[r²SCAN+D3(BJ)] monoclinic SiSe2 (P2_1/c, monoclinic), substitutional chlorine on the selenium site (site 3 of 4), 1 in 32: theoretical largest energy gap near the Fermi level = 1.235 eV, theoretical gap between the highest occupied and lowest unoccupied levels = 1.235 eV; vs measured: undoped SiSe2 (phase not stated): band gap 2.4 eV